Computed values

NiSi (nickel monosilicide) (Pmmn), (100)-oriented surface, 13.3 Å thick film / r²SCAN+rVV10 / density of states within about 0.2 eV of the Fermi level 0.296 states/eV per atom
Ti4C3N (R-3m) / PBEsol / density of states within about 0.2 eV of the Fermi level 0.205 states/eV per atom
CoAg (R-3m), (11-20)-oriented surface, 9.3 Å thick film / PBEsol / density of states within about 0.2 eV of the Fermi level 1.139 states/eV per atom / spin polarisation near the Fermi level -69.91 % / largest spin moment on one atom 1.849 μB
CoPd (R-3m), (10-10) surface, 5.3 Å film / PBE / density of states within about 0.2 eV of the Fermi level 1.130 states/eV per atom / spin polarisation near the Fermi level -72.81 % / largest spin moment on one atom 2.031 μB